gaseous Ni(iPr-amd), name: (N,N'-diisopropylacetamidinato)nickel
functional: binary-encounter-Bethe (BEB) theory on Hartree-Fock orbitals with an ωB97M-V threshold
remark: not checked against measurements; Hartree-Fock's electronic state may differ from DFT's
total electron-impact ionization cross section at 50 eV: 25.1 Å²
total electron-impact ionization cross section at 70 eV: 27.3 Å²
total electron-impact ionization cross section at 100 eV: 27.2 Å²
total electron-impact ionization cross section at 200 eV: 22.6 Å²
total electron-impact ionization cross section at 500 eV: 13.9 Å²
total electron-impact ionization cross section at 1000 eV: 8.61 Å²